{"compound": "sodium tellurate(IV)", "space_group": "Pma2", "system": "uniaxially strained by -0.75% along [100]", "method": "PBEsol", "longest distance from Na to its first shell of neighbours [Å]": 2.488, "mean transverse strain [%]": 0.189}
{"compound": "NaO2V", "space_group": "C2/m", "system": "ε_biax = +0.8% in the (100) plane", "method": "PBEsol", "longest distance from Na to its first shell of neighbours [Å]": 2.340, "strain normal to the (100) plane [%]": -0.619}
{"compound": "NaYIr5Ag5", "space_group": "Cmm2", "system": "at 12 GPa", "method": "PBEsol", "longest distance from Na to its first shell of neighbours [Å]": 2.946, "change in volume [%]": -7.388}